Simulation summary

1. TiVMo2O10 (space group P4), W substituting for Mo, 1 in 4: r2SCAN lattice parameter along the a axis 6.726 Å, lattice parameter c 4.075 Å, mean dopant–neighbour distance over the 4 closest atoms 1.783 Å, relative change in volume per atom 0.523 %
2. AgCd2GaS4 (space group Pmn21), Ti substituting for Ga, 1 in 4: PBEsol calculated E_LUMO − E_HOMO 0.000 eV
3. ordered InAs₀.₇₅Sb₀.₂₅ (space group I-42m), Sn substitutional on As (site 2 of 2), 1 in 12: LDA (remark: doubtful) net spin magnetic moment per cell 0.105 μ_B, largest local magnetic moment (spin contribution) 0.012 μ_B
4. (110) MgTaRh₂ surface (space group P4/mmm), 10.7 Å film: HSEsol+SOC density of states within about 0.2 eV of the Fermi energy 0.477 states/eV per atom
5. (110) CoPt₄ surface (space group I4/m), 8.6 Å film: r2SCAN density of states within about 0.2 eV of the Fermi energy 1.187 states/eV per atom, spin polarization near E_F -18.01 %, largest local magnetic moment (spin contribution) 2.217 μ_B
6. ordered Mg₀.₄Zn₀.₆O (space group C2): PBEsol harmonic mean of the directional hole effective masses 0.852 m0, G_VRH 41.43 GPa, isotropic Young's modulus in the Voigt–Reuss–Hill (VRH) scheme 112.7 GPa, Hill-averaged Poisson ratio 0.360, longitudinal sound speed in the polycrystalline material 6.434 km/s, isotropic aggregate V_S 3.012 km/s
7. CoCu5Sn6 (space group R-3), (11-20) surface, 7.0 Å film: LDA (remark: doubtful: it includes the strain energy of another functional's geometry) surface energy 1.11 J/m²
8. CaZrIr4Si4 (space group P4/mmm): HSE06 density of states within about 0.4 eV of the Fermi energy 0.224 states/eV per atom
9. ZrSnS₂Se₂ (space group Cm), Ta substitutional on Sn (5-fold site), 1 in 4: r2SCAN substitution energy -1.95 eV
10. B8 aluminum phosphide: HSE12 density of states within about 0.2 eV of the Fermi energy 0.068 states/eV per atom
11. AgCu₂PS₄ (space group Pmn2₁), Te substitutional on Cu, 1 in 8: revPBE0 calculated widest gap in the density of states around E_F 1.583 eV, calculated E_LUMO − E_HOMO 1.429 eV, net spin magnetic moment per cell 1 μ_B, largest local magnetic moment (spin contribution) 0.285 μ_B
12. Hf₂Al (space group I4/mcm), Si substitutional on Al, 12.5% Si: mBEEF density of states within about 0.4 eV of the Fermi energy 0.962 states/eV per atom